Simulation summary

TiAuIn in F-43m by GGA-PBEsol -> hole conductivity effective mass (directional harmonic mean) 0.964 mₑ, VRH shear modulus G 46.19 GPa, Young's modulus E in the Hill approximation 122.7 GPa, elastic tensor component C11 164.3 GPa, elastic tensor component C12 96.41 GPa
TiSn2S4Se2 in P-3m1 by rVV10 (remark: doubtful: the gap is so narrow that the bands may be inverted) -> hole conductivity effective mass (directional harmonic mean) 0.814 mₑ
ZrAuGa in F-43m by LDA -> hole conductivity effective mass (directional harmonic mean) 0.270 mₑ, VRH shear modulus G 56.15 GPa, Young's modulus E in the Hill approximation 148.8 GPa, elastic tensor component C11 194.9 GPa, elastic tensor component C12 114.9 GPa
Cu2TeI2Br4 in P-1 by HSE06+D3(BJ) -> hole conductivity effective mass (directional harmonic mean) 0.748 mₑ, VRH shear modulus G 9.29 GPa, Young's modulus E in the Hill approximation 24.11 GPa, frequency of the highest optical mode at Γ in the computed cell 193.4 cm^-1, energy relative to the composition-weighted average of Cu2TeBr6 and Cu2TeI6 in their R-3 forms 4.905 meV per atom, Poisson's ratio from the Hill-averaged bulk and shear moduli 0.297
ordered SnPtS3Te0.5Se0.5 in Cm by r2SCAN+rVV10 -> hole conductivity effective mass (directional harmonic mean) 0.755 mₑ, energy relative to the composition-weighted average of SnPtS3Se and SnPtS3Te in their Pm forms 1.345 meV per atom
Ca2TeI2 in R-3m by LDA -> hole conductivity effective mass (directional harmonic mean) 0.537 mₑ
Zn3Se2Te in Imm2 by GGA-PBEsol -> hole conductivity effective mass (directional harmonic mean) 0.204 mₑ, VRH shear modulus G 27.05 GPa, Young's modulus E in the Hill approximation 70.45 GPa, Poisson's ratio from the Hill-averaged bulk and shear moduli 0.302, isotropic aggregate VP 4.154 km s⁻¹
Ba2CN2BrI in Cm by SCAN -> hole conductivity effective mass (directional harmonic mean) 1.618 mₑ